{"compound": "P21/c HfO₂ with 3.12% of the cations replaced by Mg, charge-balanced by O vacancies at 1.56% site concentration", "system": "-3% biaxial strain relative to the polar phase's (111) plane, lowest-energy orientation for this phase, one Hf₃₁MgO₆₃ SQS cell", "method": "r2SCAN+rVV10", "remark": "the monoclinic phase is strongly distorted", "Born effective charge Z* of Mg (average) [e]": 2.23, "Born effective charge Z* of Hf (average) [e]": 5.12, "Born effective charge Z* of O (average) [e]": -2.55}
{"compound": "P21/c HfO₂ with 9.38% of the cations replaced by Mg, charge-balanced by O vacancies at 4.69% site concentration", "system": "0 GPa, Hf₂₉Mg₃O₆₁ quasirandom supercell, single configuration", "method": "r2SCAN+rVV10", "Born effective charge Z* of Mg (average) [e]": 2.23, "Born effective charge Z* of Hf (average) [e]": 5.01, "Born effective charge Z* of O (average) [e]": -2.49}
{"compound": "P21/c ZrO₂ with 3.12% of the cations replaced by Mg, charge-balanced by O vacancies at 1.56% site concentration", "system": "+1% biaxial strain relative to the polar phase's (111) plane, lowest-energy orientation for this phase, one Zr₃₁MgO₆₃ SQS cell", "method": "r2SCAN+rVV10", "remark": "the monoclinic phase is strongly distorted", "Born effective charge Z* of Mg (average) [e]": 2.25, "Born effective charge Z* of Zr (average) [e]": 5.28, "Born effective charge Z* of O (average) [e]": -2.63}
{"compound": "w-ZnO:Mg with Mg at 66.7% of cation sites", "system": "(0001)-oriented film at +2% biaxial strain, single Mg₃₂Zn₁₆O₄₈ special quasirandom structure", "method": "r2SCAN+rVV10", "mean Born effective charge of Mg, ⊥ c [e]": 1.84, "mean Born dynamical charge of Mg along [0001] or [001] (c axis) [e]": 1.98, "mean Born effective charge of Zn, ⊥ c [e]": 1.97, "mean Born dynamical charge of Zn along [0001] or [001] (c axis) [e]": 2.00, "mean Born effective charge of O, ⊥ c [e]": -1.89, "mean Born dynamical charge of O along [0001] or [001] (c axis) [e]": -1.98}